Simulation summary

- Ba$_{3}$Cu$_{2}$Sc$_{2}$O$_{5}$S$_{2}$ in I4/mmm, conduction-band electrons: r²SCAN with spin–orbit coupling Seebeck coefficient at 600 K (doping 1e+18 per cm³) -501 μV/K, Seebeck coefficient at 600 K (doping 1e+19 per cm³) -304 μV/K, Seebeck coefficient at 600 K (doping 1e+20 per cm³) -122 μV/K
- ScSiTe3 in P-31m: r²SCAN with spin–orbit coupling (remark: The undoped crystal's own electrons and holes change the coefficient by 10 μV/K or more up to 10¹⁸ per cm³ at 600 K and up to 10¹⁹ at 900 K, and the second set's often at heavier doping and lower temperature too. Those values hang on the gap, and on giving electrons and holes the same relaxation time. r2SCAN usually makes a gap too narrow. HSE06 gives these bands a gap of 0.97 eV) undoped Seebeck coefficient (a, 300 K) 241 μV/K, undoped Seebeck coefficient (a, 600 K) 84 μV/K, undoped Seebeck coefficient (a, 900 K) 29 μV/K, undoped Seebeck coefficient (c, 300 K) 525 μV/K, undoped Seebeck coefficient (c, 600 K) 605 μV/K, undoped Seebeck coefficient (c, 900 K) 522 μV/K
- Pb2MnTeO6 in Fm-3m: r²SCAN+U energy above hull 27 meV/atom, density 8.66 g/cm³, formation energy with spin-orbit coupling -1.404 eV/atom [observed: density 8.643 g/cm³ (cubic, single crystal, X-ray density)]
- Hg$_{3}$Te$_{2}$S in Cmc2$_{1}$: r²SCAN+rVV10 states at Fermi level with spin-orbit coupling 0.00 per eV per atom
- antimony(III) oxide (Sb$_{2}$O$_{3}$) in Pccn, holes: HSE06 with spin–orbit coupling highest power factor over relaxation time (300 K) 4.2 ×10¹⁰ W/(m K² s), highest power factor over relaxation time (600 K) 14 ×10¹⁰ W/(m K² s), highest power factor over relaxation time (900 K) 25 ×10¹⁰ W/(m K² s)
- Na2MoO4 in Fddd: r²SCAN mean on site force constant (Na) 44 N/m, mean on site force constant (Mo) 995 N/m, mean on site force constant (O) 254 N/m
- terbium(III) oxide (Tb$_{2}$O$_{3}$) in Ia-3: r²SCAN vibrational free energy (50 K) 56 meV/atom, vibrational free energy (100 K) 54 meV/atom, vibrational free energy (200 K) 43 meV/atom, vibrational free energy (298 K) 24 meV/atom, vibrational free energy (600 K) -73 meV/atom, vibrational free energy (1000 K) -258 meV/atom
- AlGeTe3 in P-31m: r²SCAN+rVV10 isochoric specific heat at 298 K 0.246 J/(g K)
- Ba2GeO4 in P21/c: r²SCAN vibrational free energy (50 K) 53 meV/atom, vibrational free energy (100 K) 49 meV/atom, vibrational free energy (200 K) 34 meV/atom, vibrational free energy (298 K) 9 meV/atom, vibrational free energy (600 K) -104 meV/atom, vibrational free energy (1000 K) -311 meV/atom
- Nb$_{3}$VO$_{8}$ in Cm: r²SCAN+U (remark: has imaginary modes; without LO-TO splitting) highest zone-center phonon 836 cm-1
- MgBe$_{2}$Te$_{3}$ in Cc, conduction-band electrons: HSE06 with spin–orbit coupling highest power factor over relaxation time (with a coefficient of at least 100 microvolt per K, 300 K) 3.0 ×10¹⁰ W/(m K² s)
- Ca$_{4}$SnTe$_{5}$ in I4/mmm, at 300 K: r²SCAN+rVV10 cubic forces at classical thermal displacements percent of harmonic 21, four phonon percent of heat carrying phonons scattering 20, tunnelling percent of conductivity 6
- MgZn$_{2}$TeO$_{6}$ in C2/c: r²SCAN highest phonon frequency 783 cm-1, highest longitudinal phonon frequency at gamma 783 cm-1, mean phonon frequency 382 cm-1, Debye temperature of the mean phonon frequency 732 K, widest phonon gap 7 cm-1, zero point energy 71.0 meV/atom
- potassium hexachloromolybdate(IV) (K$_{2}$MoCl$_{6}$) in C2/m: r²SCAN+U+rVV10 (remark: has imaginary modes; without LO-TO splitting) highest zone-center phonon 339 cm-1
- SrCrO4 in P21/c, electrons: r²SCAN with spin–orbit coupling (remark: The electrons are so heavy that they may hop rather than move in bands, which the calculation assumes) Seebeck coefficient at 300 K (doping 1e+18 per cm³) -824 μV/K, Seebeck coefficient at 300 K (doping 1e+19 per cm³) -625 μV/K, Seebeck coefficient at 300 K (doping 1e+20 per cm³) -427 μV/K, Seebeck coefficient at 300 K (doping 1e+21 per cm³) -229 μV/K
- BaAl$_{4}$O$_{7}$ in Pnma: r²SCAN strongest Raman line 54 cm-1, strongest Raman line percent of area 17, strongest Raman line efficiency 19 ×10⁻⁹ per cm per sr, total Raman efficiency 110 ×10⁻⁹ per cm per sr, mean electronic permittivity 2.79